At the r2SCAN ΔSCF on r2SCAN+rVV10 geometries level, a C atom (in C4H12N2Sn; bonded to 3 H and N; C-N 1.44 Å) of the adsorbed product of the step O-Sn(NMe2)3* + H → O-Sn(NMe2)2* + HNMe2 (earlier: Sn(NMe2)4 binds at O-H and loses NMe2 as HNMe2) on low-cristobalite SiO$_{2}$ (101) facet terminated by single silanols at 4.9/nm² (adsorbed at a surface density of 0.61 × 10¹⁴ per cm²) (remark: its lab check passed, but had no case like this; the product may have lower forms) shows a C 1s core-electron binding energy (CEBE) from the adsorbate-free substrate's vacuum level on a scale anchored to one measured line of 291.55 eV.